Computed values

SrLa2YCo in P4/mmm; r2SCAN meta-GGA; shortest La–Co bond length 2.74 Å; shortest Y–Co bond length 2.87 Å; shortest Sr–Y bond length 3.87 Å
YScAu4Ga2 in R-3m; r2SCAN meta-GGA; ε2 at 3 eV excluding the intraband (Drude) term 8.9; ε2 at 5 eV excluding the intraband (Drude) term 8.9
VMnP2 in Pmc21; r2SCAN meta-GGA; enthalpy of formation -0.7 eV/atom
MnAl2 in C2/c; r2SCAN meta-GGA; DOS(EF) 0.34 per eV per atom